Simulation summary

At the PBEsol on HSE06 geometries level, a substitutional indium atom paired with a substitutional tellurium atom (InSi–TeSi) in diamond cubic Si (Fd3̄m) (charge 0, spin 1/2, about C3v symmetry, nucleus: Si with 3 Si at 2.33 to 2.34 Å and 1 Te at 2.61 Å, with the most spin, mean of 3 alike) (remark: the cell is far too small for this state; the isotropic part lacks core polarization) shows an isotropic ²⁹Si hyperfine coupling a of -7.64 MHz and an axial ²⁹Si hyperfine coupling b (A∥ = a + 2b) of -6.82 MHz.